{"compound": "W3PtS2Se6", "space_group": "P3m1", "method": "PBE+D3(BJ)", "density of states within about 0.4 eV of the Fermi level [states/eV per atom]": 0.232}
{"compound": "TiTa2V5C4", "space_group": "P3m1, #156", "system": "-1.5% biaxial strain in the (0001) plane", "method": "DFT (PBE)", "density of states within about 0.4 eV of the Fermi level [states/eV per atom]": 0.610, "energy relative to the unstrained cell [meV/atom]": 8.296, "mean in-plane stress, positive in tension [GPa]": -7.896}